Computed values

An inhibitor layer of acetic acid (bound by AcOH + OH* → C2H3O2* + H2O) on amorphous SiO2 with 4.1 OH/nm² (1.45 nm² supercell, coverage of 0.7 molecules/nm²) was studied in r2SCAN+rVV10 (remark: one patch of a glass that a learned potential made; the slab has a lower form), where its mean O-Si bond length to the surface equals 1.66 Å, its mean q_B of the largest adsorbed fragment of each molecule equals -0.82 e and its μ_cell(inhibited) − μ_cell(uninhibited), positive for the positive end outward equals 0.02 e Å.